Simulation summary

| formula | system | method | remark | QCC C_Q for Zn-67 [MHz] | quadrupolar asymmetry parameter η<sub>Q</sub> |
|---|---|---|---|---|---|
| low-density amorphous InGaZnO<sub>4</sub> (4.75 g/cm³) | Zn atom (bonded to 4 O; 2.56 Å from the defect) at interstitial H (charge -1; as a hydroxyl; nearest metals Zn at 2.6 Å, In at 2.8 Å, In at 2.8 Å, Zn at 2.9 Å and Zn at 3.1 Å) | DFT-r2SCAN | such values missed their lab check; a learned potential made the glass; it may ionize in a larger cell; metals trap two of the electrons, and in HSE06 such forms are almost never as stable as charge +1 | -16.5 | 0.47 |